Task: estimate the HSE06 hybrid DFT result for orthorhombic Ag2BiAsSe4 (Imma, no. 74) (remark: doubtful).
Answer: calculated VBM–CBM gap 0.3 eV